Calculated properties

Q: What does r2SCAN give for PbAu2Ca2(100) surface (space group No. 127) (d_slab = 11.9 Å)?
A: The work function is 2.86 eV.

Q: What does PBEsol give for AuInSb2(11-20) surface (space group No. 160) (d_slab = 9.0 Å)?
A: The work function is 4.58 eV.

Q: What does PBEsol give for the (110) surface of TiMoN (space group Imma) (7.4 Å film)?
A: The work function is 3.49 eV.

Task: estimate the LDA result for the (100) surface of In4GaAs2Bi3 (space group I-4m2) (6.9 Å film).
Answer: work function 4.49 eV

Task: estimate the PBE result for Mo3WTa2(010) surface (space group No. 38) (d_slab = 4.6 Å).
Answer: work function 4.55 eV

Q: What does vdW-DF give for a freestanding sheet of yttrium monobromide (space group No. 164) (3 layers thick)?
A: The work function is 4.44 eV.

Task: estimate the rev-vdW-DF2 result for Ti2ZrN3(10-10) surface (space group No. 164) (d_slab = 10.7 Å).
Answer: work function 4.18 eV

Task: estimate the PBEsol result for aluminium diboride(11-20) surface (space group No. 191) (d_slab = 10.5 Å).
Answer: work function 4.75 eV

Experiment gives NbN (phase not stated) a work function of 3.92 eV.
Q: What does r2SCAN give for the (110) surface of zinc-blende NbN (space group F-43m) (8.4 Å film)?
A: The work function is 4.25 eV.

Task: estimate the PBE result for a (110)-cut slab of rhodium aluminide (ca. 8 Å thick, outermost aluminum exchanged for titanium).
Answer: work function 4.63 eV

Experimentally, MoN (phase not stated) has a work function of 5.33 eV (capacitor top electrode material).
Task: estimate the PBEsol result for the (110) surface of MoN (space group I4/mmm) (6.0 Å film).
Answer: work function 3.84 eV

Task: estimate the r2SCAN+SOC result for NbZr2C2N(10-10) surface (space group No. 164) (d_slab = 11.2 Å).
Answer: work function 3.67 eV

Task: estimate the rSCAN result for NbTaHfC3(110) surface (space group No. 107) (d_slab = 4.5 Å).
Answer: work function 3.26 eV

Task: estimate the PBEsol result for ZnMgO2(100) surface (space group No. 65) (d_slab = 11.6 Å).
Answer: work function 5.98 eV

Q: What does PBEsol give for Ni2SbTe2(11-20) surface (space group No. 194) (d_slab = 7.8 Å)?
A: The work function is 4.73 eV.

Task: estimate the optB86b-vdW result for a freestanding sheet of Nb2STeSe2.
Answer: work function 5.48 eV